Task: estimate the HSE06 hybrid DFT result for Au₂HgSiS₃Se (Cm).
Answer: mean electron mass 0.34 m_e

Q: What does r2SCAN meta-GGA give for Ga₂Al₃Sb₅ (Cm)?
A: The volume is 29.3 Å³/atom.

Task: estimate the HSE06 hybrid DFT result for CdHgZn₂Te₄ (Pm) (+1.2% biaxial strain in the (001) plane).
Answer: computed band gap 1.10 eV

Q: What does DFT-LDA give for Rb3NbCO8 (Cm)?
A: The computed smallest direct gap is 3.485 eV.